Simulation summary

With DFT-PBEsol, we obtain for Ba2Ir2RhAuB4 [C222, orthorhombic] a N(E) within ~0.2 eV of E_F of 0.349 states/eV per atom, an arithmetic mean of the Voigt and Reuss shear moduli of 61.87 GPa, a VRH-averaged elastic modulus E of 154.3 GPa, a ν (Hill average) of 0.247, a speed of sound (longitudinal, polycrystalline) of 4.368 km s⁻¹ and a transverse elastic wave velocity in the polycrystal of 2.531 km s⁻¹. With rVV10, we obtain for HfTe2 (hafnium ditelluride) [P6_3mc, hexagonal] (external pressure of 1.5 GPa) a N(E) within ~0.2 eV of E_F of 0.299 states/eV per atom.